According to HSE06 on r²SCAN geometries, an O atom (bonded to 4 In at 2.15 to 2.30 Å) in amorphous indium gallium zinc oxide with an atomic ratio of In:Ga:Zn = 4:2:3 (defect-free quenched configuration #6) (remark: such values missed their lab check; a learned potential made the glass) has a C_Q(¹⁷O) of 2.48 MHz. At the a collision-limit estimate on CCSD(T)//PBE0-D3(BJ) with Lindemann falloff level, the gas-phase reaction CHCCHCHCHO → CHCHCCH + HCO (remark: not checked against measurements) shows a log₁₀ k_ub (s⁻¹), upper bound at T = 300 °C and p(N2) = 100 Pa of -17.7.